## Cu
GGA-PBEsol results
electronic DOS in a window of about ±0.2 eV centered on the Fermi energy: 0.299 states/eV per atom
average v_F: 10.85 10⁵ m/s
arithmetic mean of the Voigt and Reuss shear moduli: 60.63 GPa
Young's modulus (Voigt–Reuss–Hill average): 162.5 GPa
elastic constant C11: 212.1 GPa
elastic constant C12: 148.6 GPa
measured: shear modulus 45.5 GPa (polycrystal, 291 K, worked, oscillation method), Young's modulus 117 GPa (hard temper), C11 170 GPa (fcc, single crystal, listed beside 0 K calculations), C12 121 GPa (single crystal, 300 K)